niobium cobalt silicide NbCoSi [F-43m], Fe-on-Co substitution, substituted fraction x = 1/16 by DFT-PBEsol (remark: doubtful) → cell spin magnetic moment 0.093 Bohr magnetons, maximum local spin moment 0.048 Bohr magnetons